* single Cu adatom at a B-type step on Cu(111) with Mg in every other edge site: transition-state theory on PBEsol with r2SCAN+rVV10's prefactor (remark: the same calculation in r2SCAN+rVV10 missed its lab check on barriers; the adatom is metastable, as it's lower once it enters or rearranges the surface; the added element's arrangement is assumed) rate constant k(25 °C) per path for descent of the step by hopping 14 s⁻¹, rate constant k(100 °C) per path for descent of the step by hopping 3100 s⁻¹, rate constant k(250 °C) per path for descent of the step by hopping 1.5e+06 s⁻¹, rate constant k(400 °C) per path for descent of the step by hopping 4.6e+07 s⁻¹